First-principles data

compound; space group; case; theory; remark; result
CrRh2; -; (10-10) film, about 12 Å thick, with Pt for the outermost Rh; r2SCAN; doubtful; work function φ 4.91 eV
TaFe₄Al₃; P4/mmm; (110) facet, 10.3 Å film; r2SCAN; doubtful; "average nearest-neighbor distance 2.498 Å; z_max − z_min of the slab's atomic positions 9.348 Å; shortest interatomic distance 2.362 Å"
Ga2Al3Sb5; I-4m2; (100) surface, 8.7 Å film; HSE06; -; E_surf 0.59 J/m²
Nb₄V₂CN₅; P3m1; neutral interstitial O, 48-atom cell; AM05; -; mean density of states in a window of roughly ±0.4 eV centred on EF 0.352 states/eV per atom